formula; case; method; remark; result
I-adsorbed Al(110) (θ = 8.9 I/nm², initially adsorbate-free surface); cell area 0.90 nm²; r2SCAN+rVV10; a rebuilt layer, which a real surface needn't reach; "mean Bader charge before the modification (lifted surface Al bonded to 4 I of the added atoms) -0.07 e; mean Bader charge after the modification (lifted surface Al bonded to 4 I of the added atoms) 2.20 e"
HCl/MgO(100) (5.7 molecules nm⁻² adsorbed on the clean surface); cell area 1.41 nm²; r2SCAN+rVV10; a rebuilt layer, which a real surface needn't reach; "mean Bader charge before the modification (surface Mg bonded to 1 Cl of the added atoms) 1.74 e; mean Bader charge after the modification (surface Mg bonded to 1 Cl of the added atoms) 1.74 e; mean length of the intact back bonds to O before the modification (surface Mg bonded to 1 Cl of the added atoms) 2.095 Å; mean length of the intact back bonds to O after the modification (surface Mg bonded to 1 Cl of the added atoms) 2.125 Å"
rearranged, otherwise bare β-Ga₂O₃(010) slab with H adatoms at an areal density of 7.3 nm⁻²; cell area 1.37 nm²; r2SCAN+rVV10; a rebuilt layer, which a real surface needn't reach; "mean Bader charge before the modification (surface Ga bonded to 1 H of the added atoms) 1.91 e; mean Bader charge after the modification (surface Ga bonded to 1 H of the added atoms) 1.70 e; mean length of the intact back bonds to O before the modification (surface Ga bonded to 1 H of the added atoms) 1.925 Å; mean length of the intact back bonds to O after the modification (surface Ga bonded to 1 H of the added atoms) 1.927 Å"
OH-terminated a-SiO₂ with 1.4 HF/nm² adsorbed (rearranged structure); cell area 1.45 nm²; r2SCAN+rVV10; "a rebuilt layer, which a real surface needn't reach; one patch of a glass that a learned potential made"; "mean Bader charge before the modification (surface Si bonded to 1 F of the added atoms) 3.35 e; mean Bader charge after the modification (surface Si bonded to 1 F of the added atoms) 3.37 e; mean length of the intact back bonds to O before the modification (surface Si bonded to 1 F of the added atoms) 1.625 Å; mean length of the intact back bonds to O after the modification (surface Si bonded to 1 F of the added atoms) 1.610 Å"
originally adsorbate-free amorphous InGaZnO₄ following oxygen-to-fluorine exchange (3.4 O removed per nm², 2 F added per O removed); cell area 1.16 nm²; r2SCAN+rVV10; "a rebuilt layer, which a real surface needn't reach; one patch of a glass that a learned potential made"; "mean Bader charge before the modification (surface Zn bonded to 1 F of the added atoms) 1.28 e; mean Bader charge after the modification (surface Zn bonded to 1 F of the added atoms) 1.38 e; mean length of the intact back bonds to O before the modification (surface Zn bonded to 1 F of the added atoms) 1.958 Å; mean length of the intact back bonds to O after the modification (surface Zn bonded to 1 F of the added atoms) 1.974 Å"
initially bare Ru(0001), after adsorbing 1.3 Br per nm²; 0.76 nm² cell; r2SCAN+rVV10; -; "mean Bader charge before the modification (surface Ru bonded to 1 Br of the added atoms) -0.06 e; mean Bader charge after the modification (surface Ru bonded to 1 Br of the added atoms) 0.04 e; mean length of the intact back bonds to Ru before the modification (surface Ru bonded to 1 Br of the added atoms) 2.656 Å; mean length of the intact back bonds to Ru after the modification (surface Ru bonded to 1 Br of the added atoms) 2.673 Å"
Si(111), H-capped at every top Si atom, with Cl in place of 5.2 H per nm²; cell area 1.15 nm²; r2SCAN+rVV10; -; "mean Bader charge before the modification (surface Si bonded to 1 Cl of the added atoms) 0.67 e; mean Bader charge after the modification (surface Si bonded to 1 Cl of the added atoms) 0.65 e; mean length of the intact back bonds to Si before the modification (surface Si bonded to 1 Cl of the added atoms) 2.346 Å; mean length of the intact back bonds to Si after the modification (surface Si bonded to 1 Cl of the added atoms) 2.348 Å"
amorphous HfO2 with 6.7 OH per nm², after replacing 0.8 OH per nm² by Cl; 1.20 nm² cell; r2SCAN+rVV10; one patch of a glass that a learned potential made; "mean Bader charge before the modification (surface Hf bonded to 1 Cl of the added atoms) 2.74 e; mean Bader charge after the modification (surface Hf bonded to 1 Cl of the added atoms) 2.70 e; mean length of the intact back bonds to O before the modification (surface Hf bonded to 1 Cl of the added atoms) 2.186 Å; mean length of the intact back bonds to O after the modification (surface Hf bonded to 1 Cl of the added atoms) 2.162 Å"